First-principles data

crystal & symmetry & functional & R(450 nm) [%] & R(550 nm) [%] & R(633 nm) [%] & R(650 nm) [%] \\
\hline
orthorhombic Nb2B3 & Cmcm, orthorhombic & r2SCAN & 51 & 54 & 56 & 57 \\
monoclinic Ca2Ag2In3 & C2/m, monoclinic & r2SCAN & 60 & 65 & 66 & 66 \\
tetragonal Ta5Cu4Ge4 & I4/m, tetragonal & r2SCAN & 46 & 49 & 52 & 52 \\
tetragonal Ba2Pd4In3Bi & P-4m2, tetragonal & r2SCAN & 38 & 64 & 73 & 74 \\
L21 Au2CuAl & - & r2SCAN & 55 & 52 & 74 & 78 \\
monoclinic AgAuTeS3 & P21/m, monoclinic & r2SCAN & 37 & 35 & 36 & 35 \\
monoclinic Hf2NiGe & P21/m, monoclinic & r2SCAN & 40 & 45 & 51 & 52 \\
ScHf3As4 & I4/mmm & r2SCAN & 36 & 36 & 34 & 34 \\
monoclinic Y2RhGa3 & Cm, monoclinic & r2SCAN & 48 & 49 & 55 & 56 \\
orthorhombic Ca4PtZn3 & Pmm2, orthorhombic & r2SCAN & 55 & 60 & 66 & 68 \\
monoclinic Ca2PdSn3 & Cm, monoclinic & r2SCAN & 55 & 54 & 55 & 55 \\
monoclinic Mg5In6 & C2/m, monoclinic & r2SCAN & 86 & 84 & 84 & 83 \\
hexagonal YbPtP & P-6m2, hexagonal & r2SCAN & 49 & 50 & 49 & 50 \\
hexagonal Y3NiGa3Ge2 & P-62m, hexagonal & r2SCAN & 52 & 50 & 50 & 50 \\
monoclinic La2Ir2Zn3 & C2/m, monoclinic & r2SCAN & 48 & 50 & 51 & 51 \\
MoCu5 & P4/mmm & r2SCAN & 55 & 61 & 70 & 71 \\